Computed values

Crystal & Symmetry & Case & Functional & Remark & Result \\
\hline
NaInSbH & P6_3mc & - & PET-MAD-S 1.6 (machine-learned potential) & without LO-TO splitting & top optical phonon 1523 cm⁻¹ \\
In3Al5PAs7 & R3m & - & GFN1-xTB (tight binding) & - & volume 23.3 Å³ per atom \\
Al5BNP3As2 & Pm & +1% (100) biaxial strain & r2SCAN meta-GGA & - & energy relative to the unstrained cell 2.175 meV/atom; mean in-plane stress, positive in tension 1.967 GPa \\
GaVO4 & Cmmm & lattice parameters set to GaTaO4 values & GGA-PBEsol & - & bulk modulus 111 GPa \\
TiNbTe & P4/nmm & lattice parameters set to TiNbSe values & SOGGA & - & theoretical band gap 0.00 eV \\
Ga3Al5As8 & Cm & Cm atomic arrangement with 58% mixed pairs & GGA-PBEsol & - & volume 22.8 Å³ per atom \\
Cu4Ge2TeSSe4 & Cm & -1% biaxial strain in the (010) plane & HSE06 hybrid DFT & - & theoretical band gap 0.96 eV \\
AgHg2GaSe2S2 & P1 & - & PET-OMAD-S (machine-learned potential) & - & bulk modulus 56 GPa \\
AgAuB2O4 & C2 & - & HSE06+D3 & - & volume 12.9 Å³ per atom \\
Ru3NiAl4 & Cmmm & - & PET-OMat-S (machine-learned potential) & without LO-TO splitting & top optical phonon 391 cm⁻¹ \\
Tl3MnCl5 & I4/mcm & - & HISS & - & bulk modulus 17 GPa \\
Pd5AuAgIn5 & Cm & -1% (100) biaxial strain & WC & - & density of states within about 0.4 eV of the Fermi level 0.373 states/eV per atom \\
AgAlS2 & P3m1 & - & TASK & doubtful & mean electron mass 0.27 electron masses \\
SrSn2Se3 & Immm & under uniaxial strain of +2.4% in the [010] direction, other dimensions fixed & mBJ & - & theoretical smallest direct gap 1.127 eV \\
Co3PtAl4 & Pmmm & - & SevenNet-0 (machine-learned potential) & doubtful: it relaxed to a cell whose proportions differ from the given one's by over 8%; without LO-TO splitting & top optical phonon 328 cm⁻¹ \\
GdVO4 & I41/amd & -2.4% uniaxial strain along [001] & r2SCAN meta-GGA & - & largest spin moment on one atom 6.750 μB; energy relative to the unstrained cell 7.148 meV/atom; uniaxial stress, positive in tension -6.904 GPa \\